{"compound": "Cr adatom on Cu(110)", "method": "r²SCAN+rVV10", "distance to the closest Cu atom at the energetically most favorable site [Å]": 2.54, "height above the topmost atom of the clean surface at the most stable adsorption site [Å]": 1.37, "Bader charge at the lowest-energy site [e]": 0.54, "adatom spin moment magnitude (Hirshfeld) at the preferred adsorption site [μ_B]": 4.41}